We ran harmonic transition-state theory on optB88-vdW//rev-vdW-DF2 on bond cleavage in TiF4* giving TiF3* + F* on Si-terminated C54-TiSi2(111) after preadsorption of 17.6 Ti atoms nm⁻² (1.36 nm² of surface per periodic cell) (remark: the same calculation in rev-vdW-DF2 missed its lab check on clean surfaces' barriers; the program warned about an electronic state; the saddle has no imaginary mode on a rigid slab; may be too fast, as any rise to the separated fragments isn't counted) and found that its 200 °C forward rate constant, log10(k/s⁻¹) is 11.7, its 300 °C forward rate constant, log10(k/s⁻¹) is 11.9 and its 400 °C forward rate constant, log10(k/s⁻¹) is 12.0.
We ran harmonic transition-state theory on optB88-vdW//rev-vdW-DF2 on the decomposition of chemisorbed or physisorbed AlClF2 to surface-bound AlF2 and Cl on Al/Ni-terminated NiAl(110) (remark: the same calculation in rev-vdW-DF2 missed its lab check on barriers; the saddle has no imaginary mode on a rigid slab) and found that its 200 °C forward rate constant, log10(k/s⁻¹) is 6.6, its 300 °C forward rate constant, log10(k/s⁻¹) is 7.7, its 400 °C forward rate constant, log10(k/s⁻¹) is 8.5, its lg(k_rev/s⁻¹) at 300 °C, site-normalised, unit coverages is 11.6 and its log10 of the reaction probability per incident gas molecule at 300 °C is 0.0.